| formula | space group | system | functional | result |
|---|---|---|---|---|
| ordered Cd<sub>0.5</sub>Zn<sub>0.5</sub>Te | P3m1, No. 156 | - | HSE06@PBE | theoretical widest gap in the density of states around E<sub>F</sub> 1.629 eV; theoretical gap between the highest occupied and lowest unoccupied levels 1.629 eV |
| Sc<sub>2</sub>AgTiN<sub>4</sub> | P-6m2, No. 187 | C-on-N substitution (CN) (5-fold site), 25% C substitution | DFT (PBEsol) | cell length a 3.547 angstrom; length of lattice vector c 9.543 angstrom; average nearest-neighbor distance at the 5-coordinate dopant site 2.188 angstrom; change in average atomic volume 1.928 % |